First-principles data

Crystal; Space group; Functional; Result
K2MoF5; C2/c; r2SCAN+U; "Mo quadrupolar coupling constant CQ (absolute value) 4.74 MHz; highest zero-field quadrupole resonance frequency of the Mo nuclei 1.40 MHz"
BaF2; P63/mmc; DFT (r2SCAN); "average Bader volume of Ba 22.6 Å^3; average Bader volume of F 13.9 Å^3"
Ba2HfS4; I4/mmm; r2SCAN+rVV10; "modulus of elasticity in shear 33.8 GPa; elastic modulus (E) 86.2 GPa; Poisson ratio 0.28; density 5.06 g/cm^3; bulk modulus B 64.1 GPa; AU 0.62"
Na4Pm3PuS8; R-3m; DFT (r2SCAN); "magnitude of the Pu spin magnetic moment with spin-orbit coupling, excluding 4f moments 4.56 μ_B; net non-4f spin moment including spin–orbit interaction 4.85 μB per formula unit"